Calculated properties

* Pd2Si (0001) [P-62m]/MgBr2 (0001) [P-3m1]: r2SCAN+rVV10 (remark: this method failed a lab check: work of separation) work of separation 0.41 J/m2
* crystalline Hf3MoN4 electrode on amorphous HfO2, with 7 interfacial O atoms per nm²: r²SCAN (remark: a learned potential made the glass; this method failed its lab check) metal gate effective work function 4.734 eV